DFT results

Q: What does ωB97M-V//r2SCAN+rVV10 give for the reaction O-[C3H9Si]* + MoO2Cl2 → O-MoOCl2(O[C3H9Si])* at a full inhibitor layer of (dimethylamino)trimethylsilane (bound by SiMe3(NMe2) + H* → SiC3H9* + C2H7N; 2.7 per nm²), less one molecule per cell, on a-WO<sub>3</sub> with 4.1 OH/nm² (W native oxide model) (1.46 nm² cell) (remark: not checked against measurements; one patch of a glass that a learned potential made)?
A: The TS energy relative to separated reactants is 0.87 eV, the activation barrier relative to the adsorbed state is 1.69 eV and the final-state energy with products adsorbed, relative to reactants at infinite separation is -0.68 eV.

Task: estimate the PBEsol on r2SCAN geometries result for a recoiling O atom in aluminum oxide (corundum structure, bonded to 4 Al, 190-atom cell at 0 K, kicked along [-0.2 -0.8 1 -0.17], 61° from pointing at a bonded neighbour, on a line that passes 0.9 Å from the Al atom 3.1 Å ahead, one trajectory after a recoil of 24.8 eV) (remark: not checked against measurements).
Answer: stored energy E<sub>stored</sub> of the displacement damage after structural relaxation 10.56 eV

Task: estimate the optB88-vdW//rev-vdW-DF2 result for Si-terminated PtSi(011) slab (axes b < a < c) carrying adsorbed SiCl<sub>3</sub>CH<sub>3</sub> (remark: the same calculation in rev-vdW-DF2 missed its lab check on binding energies).
Answer: harmonic ΔG<sub>ads</sub> at 200 °C, 10 Pa 0.68 eV, harmonic ΔG<sub>ads</sub> at 300 °C, 10 Pa 0.92 eV and harmonic ΔG<sub>ads</sub> at 400 °C, 10 Pa 1.15 eV

Q: What does r2SCAN+rVV10//rev-vdW-DF2 give for the reaction NiCl* → Ni* + Cl* on Ni-terminated δ-Ni2Si(100) (axes b < a < c) (remark: the same calculation in rev-vdW-DF2 missed its lab check)?
A: The intrinsic activation energy of the surface step, from the adsorbed reactant is 0.35 eV.

Q: What does optB88-vdW//rev-vdW-DF2 give for SiBr<sub>4</sub>(ads) → SiBr<sub>3</sub>(ads) + Br(ads) on Si-terminated tetragonal WSi<sub>2</sub>(112) (remark: the same calculation in rev-vdW-DF2 missed its lab check)?
A: The intrinsic activation energy of the surface step, from the adsorbed reactant is 0.31 eV and the E<sub>TS</sub> − E(gas-phase reactant) is -0.34 eV.

Q: What does RPBE ΔSCF on r2SCAN+rVV10 geometries give for a Co atom (in C5H5Co; bonded to 5 C, and to 3 Ru of the surface) of the adsorbed product of the step Co(C5H5)(CO)* → Co(C5H5)* + CO* (earlier: CoCp(CO)2 dissociates at its bond to CO) on pristine Ru(0001) (coverage 0.99 per nm²) (remark: not checked against measurements; not fully relaxed in its magnetic state; may be in another magnetic state; the product may have lower forms; less sure for a transition metal in a compound)?
A: The core-level Co 2p3/2 binding-energy shift (relative to Co bonded to 7 C in gaseous CoCp(CO)2, after adding the adsorbate-free surface's work function) is -2.99 eV.

Task: estimate the PBE0-D3(BJ)//ωB97X-D3(BJ) result for the gas-phase dissociative electron attachment e⁻ + InH2(iPr) → InH(iPr)⁻ + H (remark: not checked against measurements).
Answer: thermochemical threshold at 0 K 1.57 eV

Q: What does r2SCAN+rVV10 give for w-GaN:Lu with Lu at 33.3% of cation sites ((0001) film at 0% biaxial strain, one quasi-random Ga32Lu16N48 cell) (remark: not checked against measurements)?
A: The square of the thickness-mode electromechanical coupling factor k<sub>t</sub> is 10.7 %.

Q: What does r2SCAN+rVV10 give for the reaction O-H* + MoOF4 → O-MoOF3* + HF on hydroxylated monoclinic ZrO<sub>2</sub> (-111) surface with a bridging OH density of 4.5 nm⁻² (1.33 nm² cell) (remark: other bonds change too)?
A: The bond distance of the new Mo-O bond in the final state is 1.76 Å.

Task: estimate the CCSD(T)//PBE0-D3(BJ) result for the gas-phase reaction MoHF5 → MoF4 + HF (remark: not checked against measurements; the products need a change of spin).
Answer: enthalpy of activation at 298 K (one step) 63.7 kJ mol⁻¹

Task: estimate the r2SCAN+rVV10 result for EtNH2 adsorbed on bare NiAl(110) (coverage 1.08 per nm², intact).
Answer: surface deformation energy 0.09 eV, adsorbate distortion energy 0.02 eV, interaction energy of the deformed adsorbate and surface -1.33 eV and nonlocal dispersion contribution to the adsorption energy -0.24 eV

Task: estimate the HSE result for N_S in freestanding 1L MoS<sub>2</sub> (2H phase, biaxial strain ε = −2%) (remark: such values missed their lab check).
Answer: E(0/+) - E<sub>VBM</sub> -0.21 eV, E<sub>CBM</sub> - E(0/+) 2.71 eV, vacuum-aligned ε(+1/0) -6.49 eV, E(−/0) - E<sub>VBM</sub> 1.03 eV, E<sub>CBM</sub> - E(−/0) 1.47 eV and vacuum-aligned ε(0/-1) -5.25 eV